We ran GGA-PBEsol on K2ZnZrS4 (space group P2/m) and found that its direction-averaged hole mass m_h (harmonic mean) is 0.567 m0, its modulus of rigidity (Hill average) is 20.31 GPa, its polycrystalline Young's modulus (Hill) is 53.55 GPa, its Poisson's ratio (Hill) is 0.319 and its polycrystalline longitudinal sound velocity is 4.736 km s⁻¹.
We ran vdW-DF2 on ZnAl4P4S (space group R3m) and found that its direction-averaged hole mass m_h (harmonic mean) is 0.433 m0.
When K2GeH6 (space group P-3m1) is calculated with GGA-PBEsol, the direction-averaged hole mass m_h (harmonic mean) is 0.680 m0, the modulus of rigidity (Hill average) is 14.71 GPa, the polycrystalline Young's modulus (Hill) is 35.80 GPa, the stiffness matrix element C11 is 52.35 GPa and the stiffness matrix element C12 is 12.59 GPa.
When Cu2CdSiSe4 (space group I-42m) is calculated with r²SCAN+D3(BJ)-ATM, the direction-averaged hole mass m_h (harmonic mean) is 0.342 m0.
We ran BEEF-vdW on ScAl2N3 (space group I-4m2) (remark: doubtful) and found that its direction-averaged hole mass m_h (harmonic mean) is 1.881 m0.
We ran SOGGA11 on Mn3ReGa4Si4 (space group I4mm) (remark: doubtful: the gap is so narrow that the bands may be inverted) and found that its direction-averaged hole mass m_h (harmonic mean) is 0.961 m0.
We ran TM on Cd3Zn2SeSTe3 (space group Cm) and found that its direction-averaged hole mass m_h (harmonic mean) is 0.213 m0.
We ran AK13 on Ba2TiPbO6 (space group Amm2) (remark: doubtful) and found that its direction-averaged hole mass m_h (harmonic mean) is 0.626 m0.
When La4N2Te3 (space group C2/c) is calculated with rev-vdW-DF2 (remark: doubtful), the direction-averaged hole mass m_h (harmonic mean) is 0.898 m0.
When HfTi2C3 (space group P3m1) is calculated with GGA-PBEsol (remark: doubtful: the gap is so narrow that the bands may be inverted), the direction-averaged hole mass m_h (harmonic mean) is 0.868 m0.
We ran GGA-PBEsol on Ag2InBiCl6 (space group R3) and found that its direction-averaged hole mass m_h (harmonic mean) is 1.159 m0, its modulus of rigidity (Hill average) is 3.91 GPa, its polycrystalline Young's modulus (Hill) is 11.24 GPa, its stiffness matrix element C11 is 35.62 GPa and its stiffness matrix element C12 is 28.52 GPa.
We ran r²SCAN on Tl2NbIO6 (space group R3m) and found that its direction-averaged hole mass m_h (harmonic mean) is 0.785 m0 and its Γ-point frequency of the computational cell's topmost phonon branch is 862.6 cm^-1.
When LaInAl2N4 (space group I-4) is calculated with MS1 (remark: doubtful), the direction-averaged hole mass m_h (harmonic mean) is 2.022 m0.
When K2LiBi (space group Cmcm) is calculated with MS0, the direction-averaged hole mass m_h (harmonic mean) is 1.445 m0.
We ran HSE06 on LaHTeS (space group Pm) and found that its direction-averaged hole mass m_h (harmonic mean) is 0.607 m0, its modulus of rigidity (Hill average) is 14.87 GPa, its polycrystalline Young's modulus (Hill) is 37.90 GPa, its Γ-point frequency of the computational cell's topmost phonon branch is 2639 cm^-1, its Poisson's ratio (Hill) is 0.275 and its polycrystalline longitudinal sound velocity is 3.198 km s⁻¹.
We ran GGA-PBEsol on K4Na2AsSb (space group P-6m2) (remark: doubtful: the gap is so narrow that the bands may be inverted) and found that its direction-averaged hole mass m_h (harmonic mean) is 0.600 m0.
We ran BLYP on Li3SO4F (space group P-43m) (remark: doubtful) and found that its direction-averaged hole mass m_h (harmonic mean) is 7.518 m0.
We ran r²SCAN+D3(BJ) on CsKP2O4 (space group C2) (remark: doubtful) and found that its direction-averaged hole mass m_h (harmonic mean) is 3.889 m0.
When Li2Ta2SeS3 (space group P3m1) is calculated with optB88-vdW, the direction-averaged hole mass m_h (harmonic mean) is 0.625 m0.
We ran r²SCAN+rVV10 on BiSAt (space group P21/m) and found that its direction-averaged hole mass m_h (harmonic mean) is 0.823 m0.
We ran r²SCAN on Mg3ZnSi2O8 (space group R-3m) (remark: doubtful) and found that its direction-averaged hole mass m_h (harmonic mean) is 1.404 m0.
When Zn4Se2STe (space group I-42m) is calculated with GGA-PBEsol, the direction-averaged hole mass m_h (harmonic mean) is 0.259 m0, the modulus of rigidity (Hill average) is 28.78 GPa, the polycrystalline Young's modulus (Hill) is 75.03 GPa, the stiffness matrix element C11 is 87.79 GPa, the stiffness matrix element C12 is 51.26 GPa and the stiffness matrix element C13 is 51.88 GPa.
When Y3Si2N3O4 (space group I-4m2) is calculated with r²SCAN, the direction-averaged hole mass m_h (harmonic mean) is 1.000 m0.
When Ga6P3As2Sb (space group Pmm2) is calculated with r²SCAN, the direction-averaged hole mass m_h (harmonic mean) is 0.175 m0.
When Ag2HSeI (space group P21/m) is calculated with LDA (remark: doubtful: the gap is so narrow that the bands may be inverted), the direction-averaged hole mass m_h (harmonic mean) is 0.270 m0.
We ran r²SCAN on CsAuO (space group Cmcm) (remark: doubtful) and found that its direction-averaged hole mass m_h (harmonic mean) is 1.920 m0.
We ran SCAN+rVV10 on InBNP (space group R3m) (remark: doubtful: the gap is so narrow that the bands may be inverted) and found that its direction-averaged hole mass m_h (harmonic mean) is 0.241 m0.
When Pd3MgO6 (space group Cmmm) is calculated with LDA (remark: doubtful: the gap is so narrow that the bands may be inverted), the direction-averaged hole mass m_h (harmonic mean) is 1.388 m0.
We ran N12 on Sr2ScNbO6 (space group Fm-3m) (remark: doubtful) and found that its direction-averaged hole mass m_h (harmonic mean) is 1.350 m0.
When ZnGa2STeSe2 (space group P1) is calculated with r²SCAN, the direction-averaged hole mass m_h (harmonic mean) is 0.351 m0, the Γ-point frequency of the computational cell's topmost phonon branch is 327.0 cm^-1 and the excess enthalpy over a mechanical mixture of P1 ZnGa2SSe3 and P1 ZnGa2STe3 is 8.258 meV per atom.
When KBaGaO3 (space group C2/m) is calculated with GGA-PBEsol (remark: doubtful), the direction-averaged hole mass m_h (harmonic mean) is 1.477 m0.
When NaBaTeF (space group P4/nmm) is calculated with LDA (remark: doubtful), the direction-averaged hole mass m_h (harmonic mean) is 0.690 m0.